{"formula": "W₂C (tungsten semicarbide)", "sg": "P3̄1m", "case": "Cl bound to the W vacancy", "xc": "r2SCAN+rVV10 on rescaled r2SCAN geometries", "remark": "not checked against measurements", "log10 of the vacancies per host atom needed to trap half of the Cl (100 °C)": -53.4, "log10 of the vacancies per host atom needed to trap half of the Cl (400 °C)": -29.9, "log10 of the vacancies per host atom needed to trap half of the Cl (800 °C)": -19.0}
{"formula": "bixbyite indium sesquioxide", "case": "Ir(In) defect, charge +3, spin 3/2, on the In site with 6 O at a mean 2.18 Å, about S6 symmetry, nucleus: In with 6 O at 2.12 to 2.26 Å, 6.12 Å from the atom with the most spin, mean of 6 alike", "xc": "r2SCAN on HSE06 geometries", "remark": "the isotropic part lacks core polarization", "isotropic ¹¹⁵In hyperfine coupling a [MHz]": -2.51, "axial ¹¹⁵In hyperfine coupling b (A∥ = a + 2b) [MHz]": 0.13}
{"formula": "a 4-atom In cluster on Mo(110), with half a layer of O in threefold hollows (2×1)", "case": "unreacted with the surface", "xc": "DFT (PBEsol)", "remark": "the same calculation in r2SCAN+rVV10 missed its lab check", "energy of the heaped or upright form less the flat-lying form [eV]": 0.51}
{"formula": "C interstitial near the SiO₂/4H-SiC(11̄00) interface", "case": "1.0 Å into the amorphous SiO2 from interface 2, bonded to 1 C + 1 O at charge +2, bonded to 1 C + 1 O + 1 Si at charge -2", "xc": "hybrid DFT (HSE06)", "remark": "one site in one model; this method missed its lab check", "isotropic C-13 hyperfine coupling of the atom with the most spin (charge state +1) [MHz]": 452.1}
{"formula": "amorphous indium gallium zinc oxide with an atomic ratio of In:Ga:Zn = 1:2:1", "case": "O atom (of a hydroxyl; neighbours Ga at 1.88 Å (which has 4 O), Zn at 2.07 Å (4 O); H at 0.969 Å; 0.97 Å from the defect) at interstitial H (charge -1; as a hydroxyl; nearest metals Ga at 2.4 Å, Zn at 2.6 Å, In at 3.0 Å, Ga at 3.1 Å and Ga at 3.5 Å)", "xc": "LAK ΔSCF on r2SCAN geometries", "remark": "a learned potential made the glass; it may ionize in a larger cell; metals trap two of the electrons, and in HSE06 such forms are almost never as stable as charge +1; without the cell's charged background, about 0.2 eV higher per unit of positive charge", "core-level O 1s binding-energy shift (relative to its element's mean in the defect-free film) [eV]": 1.92}
{"formula": "p(2×2)-O/Ir(111) (0.25 ML, fcc hollow)", "case": "Co atom (bonded to 3 C and N, and to 2 Ir of the surface) of intact adsorbed Co(CO)3(NO), adsorbed at a surface density of 0.98 × 10¹⁴ per cm²", "xc": "RPBE ΔSCF on r2SCAN+rVV10 geometries", "remark": "not checked against measurements; partly dissociated, with a bond stretched by over 18%; at best metastable, as a reacted form is lower; less sure for a transition metal in a compound", "core-level Co 2p3/2 binding-energy shift (relative to Co bonded to N and 3 C in gaseous Co(CO)3(NO), after adding the adsorbate-free surface's work function) [eV]": -2.63}
{"formula": "silicon (amorphous, hydrogenated, 10 at.% H, cell formula H₁₂Si₁₀₈)", "case": "reaction Si-Si + H2S → Si-SH + H-Si of one molecule with one Si-Si bond, one 2.35 Å Si–Si′ bond selected for low TS energy, attacked Si with 4 Si nearest neighbors, leaving Si′ with 4, ∠Si–Si′–Si = 99°, 104°, 119° from this bond", "xc": "PBE0-D3(BJ) on r2SCAN+rVV10 geometries", "remark": "barely checked against measurements; a learned potential made the glass; probably about 0.2 eV too low, to judge by coupled cluster on molecules; the highest of 2 saddles", "activation barrier (from the molecule's lowest state beside the bond) [eV]": 0.80}
{"formula": "otherwise clean Ge(001)-(2×1) surface", "case": "reaction SiH2CH3* → SiH(CH3)* + H* (decomposition of an adsorbed fragment; the group's H moves to a surface Ge atom that is two bonds from its site, and its Si atom bonds to a surface Ge atom that is two bonds from its site) at the two atoms of one dimer (Ge-SiH2CH3 and Ge-H), surface cell area 2.56 nm²", "xc": "transition-state theory on HSE06-D3(BJ)//r2SCAN+rVV10", "remark": "r2SCAN+rVV10 missed its lab check on barriers; may be too high, as neighbouring dimers tilt alike at a saddle", "log10 of the rate constant of crossing the barrier in s⁻¹ (300 °C)": 3.8, "log10 of the rate constant of crossing the barrier in s⁻¹ (400 °C)": 5.0, "log10 of the rate constant of crossing the barrier in s⁻¹ (500 °C)": 5.9}
{"formula": "gaseous Cu(acac)(NMe3)", "case": "name: (acetylacetonato)(trimethylamine)copper", "xc": "G0W0@ωB97X-D3(BJ)//ωB97X-D3(BJ)", "remark": "not checked against measurements", "binding energy of occupied level 19 (counted from the highest, with levels of like energy grouped) [eV]": 15.5, "binding energy of occupied level 20 (counted from the highest, with levels of like energy grouped) [eV]": 16.6, "binding energy of occupied level 21 (counted from the highest, with levels of like energy grouped) [eV]": 16.6, "binding energy of occupied level 22 (counted from the highest, with levels of like energy grouped) [eV]": 17.2, "binding energy of occupied level 23 (counted from the highest, with levels of like energy grouped) [eV]": 18.5, "binding energy of occupied level 24 (counted from the highest, with levels of like energy grouped) [eV]": 20.5}
{"formula": "product complex for the gas-phase ligand-exchange reaction ZrHF₃ + SiH₄ → ZrH₂F₂ + SiH₃F", "case": "total electron spin 0", "xc": "PBE0-D3(BJ)//ωB97X-D3(BJ)", "remark": "not checked against measurements", "enthalpy at 298 K relative to the separated reactants [kJ/mol]": 74.3}
{"formula": "TiSi₂ (titanium disilicide)", "sg": "Fddd", "case": "freestanding 1.24-nm-thick (111)-oriented thin film, shortest axis a, longest axis c, slab of 20 atomic planes terminated by Si on both sides, cut 0.28 Å above the next Si plane, top face carrying an ordered O layer at 4.4 atoms nm⁻², at 300 K with current in the [101̄] direction", "xc": "DFT (r2SCAN)", "remark": "not checked against measurements; partly reconstructed from the ideal cut", "ballistic conductance per width (Fermi level shifted by -0.2 eV) [G₀/nm]": 6.75, "ballistic conductance per width (Fermi level shifted by -0.1 eV) [G₀/nm]": 6.11, "ballistic conductance per width (Fermi level shifted by +0.1 eV) [G₀/nm]": 5.29, "ballistic conductance per width (Fermi level shifted by +0.2 eV) [G₀/nm]": 4.59}
{"formula": "GeO₂(110) (rutile, fluorinated, initial terminal F: 5.6 nm⁻², initial bridging F: 5.6 nm⁻², HF adsorbed: 0.9 nm⁻²)", "case": "surface unit cell of 1.07 nm²", "xc": "HSE06//r2SCAN+rVV10", "remark": "sensitive to the slab's thickness", "highest occupied level of the slab's upper half (relative to vacuum) [eV]": -10.96, "lowest unoccupied level of the slab's upper half (relative to vacuum) [eV]": -6.89}
{"formula": "Mg adatom at a close-packed Pt(100) step", "xc": "transition-state theory on PBEsol with r2SCAN+rVV10's prefactor", "remark": "the same calculation in r2SCAN+rVV10 missed its lab check on barriers", "rate per path of descending the step by a hop (25 °C) [s⁻¹]": 0.0015, "rate per path of descending the step by a hop (100 °C) [s⁻¹]": 2.0, "rate per path of descending the step by a hop (250 °C) [s⁻¹]": 7500, "rate per path of descending the step by a hop (400 °C) [s⁻¹]": 720000}
{"formula": "otherwise uncovered (110) surface of InP", "case": "reaction Ga(C2H5)2* → GaC2H5* + H* + C2H4(g) (β-hydride elimination; the group's β H atom goes to a surface In atom that is bonded to its site) at two bonded surface atoms (In-H and P-Ga(C2H5)2), surface cell area 1.47 nm²", "xc": "r2SCAN+rVV10", "Bader charge of the reacting In atom at the transition state [e]": 0.96, "Bader charge of the reacting Ga atom at the transition state [e]": 1.10, "Bader charge of the reacting H atom at the transition state [e]": -0.32}
{"formula": "N on Si's site near the interface of nitrided SiO2 on Si(001)", "case": "Si side of interface 1, d = 2.6 Å", "xc": "TASK", "remark": "one site in one model; includes a wider rearrangement of the stack; the same calculation in HSE06 missed its lab check", "transition level above valence band of Si (0/-1) [eV]": 0.02}
{"formula": "NbAl₃ (niobium trialuminide)", "sg": "I4/mmm", "case": "Co(Al) defect, lowest-energy inequivalent site, rich limits bounded by the elemental phases or spontaneous vacancy formation, competing compounds not considered", "xc": "PBEsol on r2SCAN geometries", "remark": "not checked against measurements", "solution energy (Nb-rich, Co from bulk Co) [eV]": 0.58, "solution energy (Al-rich, Co from bulk Co) [eV]": 1.15}